HSE run on BaFePtP2 (F222) finished: atomic volume = 20 Å³ per atom
GGA-PBEsol run on Cu2HgPbS3Se (Cc, No. 9) finished: atomic volume = 22 Å³ per atom